First-principles data

1. amorphous In-Zn oxide (In:Zn = 1:5), O atom (neighbours Zn at 1.95 Å (which has 4 O), Zn at 1.96 Å (4 O), Zn at 2.00 Å (2 O), Zn at 2.24 Å (5 O); 3.77 Å from the defect) at an O vacancy holding one H (charge -1; as H on metal; the missing O was bonded to 4 Zn; nearest metals Zn at 1.8 Å, Zn at 1.9 Å, Zn at 2.2 Å, Zn at 2.8 Å and Zn at 3.4 Å): r²SCAN ΔSCF (remark: not checked against measurements; a learned potential made the glass; it may ionize in a larger cell; metals trap two of the electrons, and in HSE06 such forms are almost never as stable as charge +1; without the cell's charged background, about 0.2 eV higher per unit of positive charge) core-level O 1s binding-energy shift (relative to its element's mean in the defect-free film) -0.79 eV
2. single Nb-for-Si substitution 2.5 Å under the mixed Ni–Si termination of NiSi(111), lattice constants ordered b < a < c: RPBE on rescaled rev-vdW-DF2 geometries (remark: the same calculation in rev-vdW-DF2 missed its lab check on pure metals; a whole plane shifted sideways, so it may depend on the slab's size) substitution energy (Nb taken from solid Nb, Si returned to solid Si) 1.01 eV, segregation energy (from the like site 4.9 Å deep, negative if this site is favored) -0.54 eV
3. short-circuited SrRuO₃/PbTiO₃/SrRuO₃ (001) capacitor with a tetragonal P4mm film and SrO-terminated electrodes, 17 cation planes thick, ending in TiO2, cubic perovskite SrRuO3 strained to fit the film, abrupt single-domain model, with Sn in place of all the outermost cations at its top interface, polarized toward the top interface: r²SCAN+rVV10 (remark: not checked against measurements; sensitive to spin; a band edge is near the Fermi level in r2SCAN+rVV10, so carriers may spill into the film) out-of-plane electric field in the film (negative if it opposes the polarization) -4.0 MV/cm
4. monoclinic HfO2 in P21/c, Re on Hf's site, net spin 1 μB at charge -4 and 0 μB at charge -5: r²SCAN + one-dimensional multiphonon theory with HSE06 coupling (remark: an unsure charge correction; the repulsion is overstated; such values missed their lab check badly, and real capture can be far faster) direct multiphonon capture cross-section at 300 K (electron capture at charge -4) 1.8e-22 cm²
5. prereaction complex for gas-phase formation of Cu(CH₃O) and HI from CuI and CH₃OH by protonolysis, spin singlet: ωB97X-D3(BJ) Cu-I distance (bond that the reaction breaks) 2.37 Å, Cu-I Mayer bond order (bond that the reaction breaks) 1.03, H-O distance (bond that the reaction breaks) 0.96 Å, H-O Mayer bond order (bond that the reaction breaks) 0.95, Cu-O distance (bond that the reaction forms) 1.98 Å, Cu-O Mayer bond order (bond that the reaction forms) 0.34
6. gas-phase dissociation nBuOH → CH3CH2CH2CHOH + H, parent molecule: 1-butanol: ωB97M-V//ωB97X-D3(BJ) (remark: not checked against measurements) bond dissociation energy at 0 K 3.99 eV
7. the reaction CH3CH2CH2* → CH3CH2CH* + H* on Mo/N-terminated β-Mo2N(001): harmonic transition-state theory on RPBE//rev-vdW-DF2 log10 of the forward rate constant in s⁻¹ (200 °C) 5.4, log10 of the forward rate constant in s⁻¹ (300 °C) 6.7, log10 of the forward rate constant in s⁻¹ (400 °C) 7.6, log10 of the backward rate constant in s⁻¹ (300 °C, per site at unit coverages) 6.5
8. gas-phase reaction Sn(NEt2)4 → Sn(NHEt)(NEt2)3 + C2H4: ωB97M(2)//PBE0-D3(BJ) (remark: not checked against measurements) activation enthalpy at 298 K (one step) 262.2 kJ/mol